According to LDA on rescaled PBEsol geometries, a kink in the A-type step on the (111) surface of cubic Pt in Fm-3m (non-reconstructed (15 13 23) vicinal model, 12.5 Å between kinks, 9.1 Å terraces) (remark: the same calculation in r2SCAN+rVV10 missed its lab check; not converged with the slab's thickness or the k-mesh) has an energy cost of forming a single kink of 207 meV, a mean thermal kink spacing x0 (independent-kink estimate, 25 °C) of 440 nm, a mean thermal kink spacing x0 (independent-kink estimate, 200 °C) of 23 nm and a mean thermal kink spacing x0 (independent-kink estimate, 400 °C) of 5.2 nm.
According to LDA on rescaled PBEsol geometries, a kink site on a step edge running along [1-11] on the (110) face of cubic Mo in Im-3m (unreconstructed, from vicinal (17 14 -5) and (15 10 -3) surfaces, kink spacings 11.7 and 9.9 Å, terrace widths 9.1 and 8.7 Å, averaged over the two kink types) (remark: the same calculation in r2SCAN+rVV10 missed its lab check) has an energy cost of forming a single kink of 314 meV, a mean thermal kink spacing x0 (independent-kink estimate, 25 °C) of 27000 nm, a mean thermal kink spacing x0 (independent-kink estimate, 200 °C) of 300 nm and a mean thermal kink spacing x0 (independent-kink estimate, 400 °C) of 31 nm.